Calculated properties

Crystal & Symmetry & System & Theory & Cleaving energy [J m-2] \\
\hline
CdI₂ & P3̄m1 & 2D sheet, 2 layers thick & r2SCAN+D3(BJ) & 0.2 \\
MoO₂Cl₂ & Pmc2₁ & 2D sheet, 1 monolayer & r2SCAN+rVV10 & 0.1 \\
Ta₂CrS₅Se & Cm & 2D sheet, 1 monolayer & rVV10 & 0.4 \\
SnPtS₂Se₂ & Cm & 2D sheet, 2 layers thick & rVV10 & 0.4 \\